{"compound": "WC-type NbN", "space_group": "P-6m2", "system": "C substituting for N, under +1.5% of biaxial strain in the (0001) plane, 1 in 18", "method": "GGA-PBE", "energy of substitution [eV]": 1.51}
{"compound": "IrO2", "system": "film, in (001) orientation,, roughly 10 angstroms thick", "method": "GGA-PBEsol", "work function [eV]": 4.99}
{"compound": "ScCuSi", "system": "(10-10) film, about 11 Å thick (on the ordered crystal's own axes), with Li for the outermost Sc", "method": "GGA-PBEsol", "work function [eV]": 3.82}
{"compound": "Fe3Co2Ni(110) surface", "space_group": "P4/mmm", "system": "6.0 Å thin film", "method": "GGA-PBEsol", "surface energy σ [J/m2]": 2.42}